DFT results

Formula  System  Method  Remark  Result
bare Si(100), with buckled dimers (p(2×2))  surface Si atom (bonded to 3 Si, and to Cl of the adsorbate; 0.4 Å below the adsorbate-free surface's top heavy atom) beside reacted SiCl2 (split into ClSi (on Si) and Cl (on Si)), coverage 0.85 per nm²  PBEsol ΔSCF on r2SCAN+rVV10 geometries  its lab check passed, but had no case like this; other products may be lower  Si 2p3/2 binding energy (referenced to the vacuum level of the adsorbate-free surface, calibrated to one measured line) 105.10 eV; Si 2p3/2 binding energy shift relative to the substrate peak 0.76 eV
(-111)-oriented monoclinic HfO2 after surface hydroxylation (2.3 × 10¹⁴ terminal and 2.3 × 10¹⁴ bridging OH groups/cm²)  Si atom (in Cl5Si2; bonded to 2 Cl and Si, and to 2 O of the surface) of the adsorbed product of the step O-H* + Si2Cl6 → O-Si(SiCl3)Cl2* + HCl (SiCl3 = trichlorosilyl), at a coverage of 0.76/nm²  HSE06 ΔSCF on r2SCAN+rVV10 geometries  its lab check passed, but had no case like this; the product may have lower forms  Si 2p3/2 binding energy (referenced to the vacuum level of the adsorbate-free surface, calibrated to one measured line) 106.99 eV
amorphous SiO2 with 4.1 OH groups/nm²  surface Si atom (bonded to 4 O, and to C of the adsorbate; 1.4 Å below the adsorbate-free surface's top heavy atom) beside intact adsorbed 1,3-dimethylimidazol-2-ylidene, at a coverage of 0.69/nm²  PBEsol ΔSCF on r2SCAN+rVV10 geometries  its lab check passed, but had no case like this; one small patch, and a learned potential made the glass; the surface is metastable, as it has a lower form; at best metastable, as a reacted form is lower  Si 2p3/2 binding energy (referenced to the vacuum level of the adsorbate-free surface, calibrated to one measured line) 108.21 eV; Si 2p3/2 binding energy shift relative to the substrate peak -0.38 eV
clean β-Si3N4(0001) surface  surface Si atom (bonded to 3 N, and to C of the adsorbate; 0.2 Å below the adsorbate-free surface's top heavy atom; one of 3 alike) beside reacted AlMe3 (split into Al (on N) and 3 × CH3 (on Si)), at a coverage of 0.67/nm²  PBEsol ΔSCF on r2SCAN+rVV10 geometries  its lab check passed, but had no case like this; the surface is metastable, as it has a lower form; other products may be lower  Si 2p3/2 binding energy (referenced to the vacuum level of the adsorbate-free surface, calibrated to one measured line) 106.94 eV; Si 2p3/2 binding energy shift relative to the substrate peak 0.21 eV